Simulation summary

ordered Hf₀.₅Zr₀.₅Se₁.₇₅Te₀.₂₅ (Cm, monoclinic), -1% uniaxial deformation along [001] / HSE06+D3(BJ) / calculated minimum direct band gap: 0.404 eV
BiCaSe₂Br (C2/m, monoclinic), under biaxial strain of -0.75% in the (001) plane / DFT-r2SCAN / calculated minimum direct band gap: 2.224 eV
ordered GaP₀.₆As₀.₄ (C2, monoclinic), under +3.38% shear between [010] and [001] / DFT (LDA) / calculated minimum direct band gap: 0.904 eV; vs experiment: GaP0.6As0.4 (alloy, F-43m): smallest direct gap = 2.16 eV (polycrystal, 1e+17 carriers per cm³, 300 K, electroreflectance)
KAu2AsO4 (I222) / DFT (LDA) / calculated minimum direct band gap: 1.082 eV
Ba₂Mg₂Sb₃ (barium magnesium antimonide) (C2/m, monoclinic), +1% uniaxial deformation along [001] / DFT-r2SCAN / calculated minimum direct band gap: 0.541 eV
platinum monosulfide (P4₂/m, tetragonal), under +0.75% shear between [100] and [001] / DFT-HSE06 / calculated minimum direct band gap: 1.370 eV / strain energy: 0.154 meV per atom / shear stress τ: 0.377 GPa; vs experiment: unstrained PtS (P42/mmc): optical gap = 0.8 eV (300 K, direct)
FrK2Au3Sb2 (R-3m), on the lattice of FrK2Ag3Sb2 / DFT-HSE06 / calculated minimum direct band gap: 1.575 eV
SiGe5N8 (Pm), +3.6% shear strain between [001] and [010] / M06-2X / calculated minimum direct band gap: 7.493 eV
GaNCl (C2/m, monoclinic) / r2SCAN0 / calculated minimum direct band gap: 4.765 eV
Zn₅MgSe₂Te₄ (P3m1, trigonal), +2.25% uniaxial deformation along [11̄00] / DFT-r2SCAN / calculated minimum direct band gap: 1.187 eV
C₁₆H₁₂N₈Se₂ (P1̄, triclinic) / SOGGA / calculated minimum direct band gap: 1.942 eV
calcium tetraborate (Cmcm, orthorhombic) / DFT-HSE06 / calculated minimum direct band gap: 8.898 eV